{"formula": "monoclinic Pb2SiTeSe3", "sg": "P21/m", "xc": "B3LYP", "theoretical band gap [eV]": 2.0}
{"formula": "CaPb2Te3", "sg": "C2/m", "xc": "r2SCAN", "remark": "doubtful", "hole mass (harmonic mean over directions) [m_e]": 0.206}
{"formula": "monoclinic Al3AsSeS2", "sg": "Cm", "xc": "PET-OMat-S (machine-learned potential)", "remark": "doubtful: it includes the strain energy of another functional's geometry", "formation energy [eV per atom]": -0.3}
{"formula": "monoclinic ordered In0.25Al0.75As", "sg": "Pc", "xc": "LDA", "remark": "doubtful: it includes the strain energy of another functional's geometry", "energy relative to the Pmm2 order [meV/atom]": 0.712}
{"formula": "CsCuF4", "sg": "P4/mmm", "xc": "r2SCAN", "refractive index at 589 nm": 0.874, "refractive index at 193 nm": 1.321, "extinction coefficient at 193 nm": 0.022}
{"formula": "SnGe2SeTe2", "sg": "P-3m1", "case": "+1% biaxial strain in the (11-20) plane", "xc": "OFR2", "theoretical band gap [eV]": 0.0}
{"formula": "monoclinic ZnCd4Se2Te3", "sg": "Cm", "xc": "r2SCAN", "hole mass (harmonic mean over directions) [m_e]": 0.455}
{"formula": "Hf4Zr2InBi2", "sg": "Amm2", "xc": "PBEsol", "remark": "without LO-TO splitting", "highest zone-center phonon [cm⁻¹]": 231}
{"formula": "monoclinic gallium sesquisulfide", "sg": "Cc", "case": "+3.38% shear, axes [001] and [010]", "xc": "GLLB-SC", "electron effective mass [electron masses]": 0.30}
{"formula": "NiAs-type titanium monoselenide", "xc": "r2SCAN", "density of states within about 0.2 eV of the Fermi level [states/eV per atom]": 0.624, "mean Fermi velocity [10⁵ m/s]": 2.374}
{"formula": "Sc2Mn4SiGeC2", "sg": "Amm2", "case": "+4.5% shear strain between [100] and [001]", "xc": "r2SCAN", "magnetic moment [μB per atom]": 0.7}
{"formula": "tetragonal Hf2MnIr2NiAl2", "sg": "P-4m2", "xc": "PET-OMat-S (machine-learned potential)", "formation energy [eV per atom]": -0.8}